Calculated properties

formula & system & theory & remark & quadrupole coupling eQVzz/h of ¹⁷O [MHz] & net spin on the atom (in its Voronoi cell) [electrons] \\
\hline
m-hafnium dioxide & Ni-for-Hf substitution ($\mathrm{Ni_{Hf}}$), charge +2, spin 1, about C1 symmetry, nucleus: O with 1 Ni at 2.01 Å and 3 Hf at 2.19 to 2.58 Å, 2.96 Å from the atom with the most spin & r2SCAN on HSE06 geometries & a lower, rearranged state exists & -5.18 & 0.097 \\